DFT results

r2SCAN+rVV10 predicts that Li3P [Pm-3n] has a shear modulus μ of 45 GPa and a Young's modulus E of 101 GPa. r2SCAN meta-GGA predicts that triclinic K2SiS4 [P-1] has a shear modulus μ of 10 GPa and a Young's modulus E of 25 GPa. r2SCAN meta-GGA predicts that trigonal Ga10ON8 [P3m1] has a shear modulus μ of 74 GPa and a Young's modulus E of 193 GPa. r2SCAN meta-GGA gives CdGeN2 [Pna21] a shear modulus μ of 75.6 GPa and a Young's modulus E of 196 GPa.